Calculated properties

compound	symmetry	system	theory	remark	result
the gas-phase protolysis SiF4 + HN(CH3)2 → SiF3N(CH3)2 + HF	-	-	CCSD(T)//ωB97X-D3(BJ)	the same calculation in ωB97M-V missed its lab check on activation energies	enthalpy of the singlet transition state relative to the separated reactants at 298 K 94.5 kJ/mol
a-GaZnO (Ga:Zn = 1:5)	-	O atom (bonded to 2 Ga and 1 Zn; 2.88 Å from the defect) at an O vacancy holding one H (charge -1; as H on metal; the missing O was bonded to 1 Ga and 3 Zn; nearest metals Ga at 1.6 Å, Zn at 1.8 Å, Zn at 2.1 Å, Zn at 2.7 Å and Ga at 3.2 Å)	DFT (r2SCAN)	such values missed their lab check; a learned potential made the glass; metals trap two of the electrons, and in HSE06 such forms are almost never as stable as charge +1	¹⁷O quadrupolar coupling constant C_Q 5.93 MHz; η_Q 0.52
hexagonal gallium(III) nitride	-	Li_Ga–Zn_Ga, in its lowest form at each charge	hybrid DFT (HSE06)	the pair may not be bound; not checked against measurements	formation enthalpy change ΔH_f of the defect (q = -2, E_F = E_VBM) at -1.5% hydrostatic volumetric strain 78 meV; formation enthalpy change ΔH_f of the defect (q = -2, E_F = E_VBM) at +1.5% hydrostatic volumetric strain -89 meV; formation energy at -2% (001) biaxial strain relative to the unstrained crystal, charge state -2, Fermi level at the valence band maximum 4 meV; formation energy at +2% (001) biaxial strain relative to the unstrained crystal, charge state -2, Fermi level at the valence band maximum -409 meV; formation energy at -1% strain under [100] uniaxial stress relative to the unstrained crystal, charge state -2, energetically most favourable orientation, Fermi level at the valence band maximum -74 meV; formation energy at +1% strain under [100] uniaxial stress relative to the unstrained crystal, charge state -2, energetically most favourable orientation, Fermi level at the valence band maximum -100 meV
HfZrO4 (hafnium zirconate)	#7	La_Hf–H_i, polar orthorhombic phase, Hf and Zr in alternate (001) planes, charge -1, spin 1/2, about C1 symmetry, nucleus: H with 1 O at 1.02 Å, 1 Hf at 2.42 Å and 1 La at 2.46 Å, part of the defect, 2.63 Å from the atom with the most spin	r2SCAN on HSE06 geometries	this charge is never the stable one	¹H Fermi contact coupling 37.0 MHz; ¹H dipolar hyperfine coupling T (A∥ = a_iso + 2T) 19.7 MHz; site spin magnetisation (Voronoi-cell integration) 0.234 electrons
3C-carborundum	#216	Cu_Si center, 3C polytype, charge 0, spin 3/2, about Td symmetry, nucleus: Si with 4 C at 1.89 Å, 5.34 Å from the atom with the most spin, mean of 12 alike	PBEsol on HSE06 geometries	-	site spin magnetisation (Voronoi-cell integration) 0.000 electrons
amorphous multicomponent oxide with In, Ga and Zn cations in a mole ratio of 3:1:2	-	Ga atom (bonded to 4 O; 3.07 Å from the defect) at an O vacancy with one H 2.0 Å away (charge -1; as H on metal; the missing O was bonded to 3 In; the metals nearest to the vacant site are In at 1.7 Å, In at 1.7 Å, In at 2.2 Å, Ga at 3.6 Å and Ga at 3.6 Å)	HSE06 on r2SCAN geometries	such values missed their lab check; a learned potential made the glass; metals trap two of the electrons, and in HSE06 such forms are almost never as stable as charge +1	⁷¹Ga NMR quadrupolar coupling parameter C_Q -12.7 MHz
isolated Sb adatom at the A-type step (square microfacet) of Rh(111)	-	-	transition-state theory on r2SCAN+rVV10 with PBEsol's prefactor	this method missed its lab check on barriers; the slab's magnetism may be an artefact	k_edge per path for hopping along the step foot (T = 25 °C) 1200 s⁻¹; k_edge per path for hopping along the step foot (T = 100 °C) 93000 s⁻¹; k_edge per path for hopping along the step foot (T = 250 °C) 1.3e+07 s⁻¹; k_edge per path for hopping along the step foot (T = 400 °C) 2e+08 s⁻¹
substrate-free ZrO2 film 2 cation layers thick, cut parallel to the (001) plane of the tetragonal P42/nmc crystal	-	indexed on a 3.6 × 3.6 × 5.2 Å cell, with 2 H2O taken up on each face per 26 Å² cell	r2SCAN+rVV10	not checked against measurements; it may have no barrier to the lower form; only metastable	surface stress component parallel to the 5.08 Å lattice vector (positive = tensile) -0.72 N/m; transverse surface stress (90° to the 5.08 Å cell axis, tensile > 0) -2.06 N/m; abs. shear surface stress (along the 5.08 Å cell axis) 0.94 N/m
w-aluminium nitride	-	Ga_Al–Va_Al, net spin 3 μB at charge 0 and 2 μB at charge -1	DD-r2SCAN + one-dimensional multiphonon theory with HSE06 coupling	the carrier changes its orbital on the way; from an extrapolated curve; other routes probably dominate; such values missed their lab check badly, and real capture can be far faster	direct non-radiative multiphonon capture cross-section for holes at 300 K, defect initially in charge state -1 6.3e-23 cm²
SiH3N(CH3)2 adsorbed on Ni/Si-terminated NiSi(111) precovered with 1.3 iPr-amd per nm²	-	1.54 nm² cell, iPr-amd: N,N'-diisopropylacetamidinate	rev-vdW-DF2	an adsorbed state may be short-lived	net Bader charge of the adsorbate -0.09 e; ΔΦ_ads -0.40 eV; wavenumber of the stiffest harmonic adsorbate mode 3015 1/cm
amorphous multicomponent oxide with In, Ga and Zn cations in a mole ratio of 1:1:4	-	Ga atom (bonded to 4 O; 3.86 Å from the defect) (the lower in coupling of 2 such) at an O vacancy with one H 3.0 Å away (charge -1; as H on metal; the missing O was bonded to 1 In and 2 Zn; the metals nearest to the vacant site are In at 1.5 Å, Zn at 1.7 Å, Zn at 2.6 Å, Ga at 3.1 Å and Zn at 3.1 Å)	DFT (r2SCAN)	such values missed their lab check; a learned potential made the glass; metals trap two of the electrons, and in HSE06 such forms are almost never as stable as charge +1	⁷¹Ga NMR quadrupolar coupling parameter C_Q -23.3 MHz; η_Q 0.47
reactant complex of the gas-phase ligand exchange Ru(CH3)Cp(CO)2 + Zn(C2H5)2 → Ru(C2H5)Cp(CO)2 + Zn(C2H5)(CH3)	-	singlet	ωB97X-D3(BJ)	-	relative entropy at 298 K and 1 bar (vs. separated reactants) -184.7 J/(mol K); sum of Hirshfeld charges on the atoms of the first reactant 0.13 e
argutite (germanium oxide)	-	Pd_Ge center	DD-RSH-CAM	less sure for a partly filled d or f shell; the host's gap may be too wide	ε(0/1-) − E_v 3.49 eV; E_c − ε(0/1-) 1.71 eV; ε(1-/2-) − E_v 4.31 eV; E_c − ε(1-/2-) 0.88 eV
amorphous SiO2 surface bearing 1.4 free OH groups per square nanometer	-	etch step (*O)SiF3 + HF(g) → *OH + SiF4(g) (HF breaking the last Si-O back bond, with a neighbouring group of the surface as the proton's relay; once the site has reacted with 2 HF), at the Si that starts bonded to F at 1.56, F at 1.57, F at 1.58 and O at 1.59 Å, whose 1.59 Å bond breaks, 1.45 nm² cell	HSE06-D3(BJ)//r2SCAN+rVV10	r2SCAN+rVV10 missed its lab check on barriers; a higher saddle may lie on the way; one patch of a glass that a learned potential made; one site of one small amorphous model; the saddle covers only a later part of the step; the saddle covers only part of the step; the surface is metastable, as it has a lower form	reverse barrier from the adsorbed products 1.84 eV
diffusive transport of tungsten in the bulk of ruthenium	-	-	DFT (r2SCAN)	this method missed its lab check	diffusion activation energy Q, including any defect formation 5.27 eV
Al(N(CH3)2)2(EtCp)(a) → Al(N(CH3)2)(EtCp)(a) + N(CH3)2(a) on aluminum/Ir-terminated IrAl(110)	-	-	r2SCAN+rVV10//rev-vdW-DF2	the same calculation in rev-vdW-DF2 missed its lab check; an adsorbate's ring lies on the surface, and has nearly left its metal	intrinsic activation energy of the surface step, from the adsorbed reactant 1.15 eV